Calculated properties

Calculations on La4Pt (space group No. 10) with DFT (r2SCAN) yield an elastic Debye temperature of 126.1 K.
Calculations on ordered Hg0.75Cd0.25Te (space group No. 215) with hybrid DFT (HSE06) yield a calculated band gap of 0.30 eV.
Calculations on GaAl2P3 (space group No. 20) with DFT (PBEsol) yield a volume of 20.4 Å³ per atom.
With WC, we obtain for K2Li2SSe (space group No. 99) (remark: doubtful) a hole mass (harmonic mean over directions) of 1.022 m_e.
With DFT (PBEsol), we obtain for CdPbP2 (space group I-42d) a volume of 26.6 Å³ per atom.
Calculations on Fe3Si (space group Fm-3m) with hybrid DFT (HSE06) (remark: doubtful; without LO-TO splitting) yield a highest zone-center phonon of 343 cm⁻¹.
With PET-MAD-S 1.6 (machine-learned potential), we obtain for La2PtCuZn4 (space group No. 38) (remark: without LO-TO splitting) a highest zone-center phonon of 170 cm⁻¹.
With DFT (r2SCAN), we obtain for PbZn3TeSSe2 (space group No. 8) an electron effective mass of 0.26 electron masses.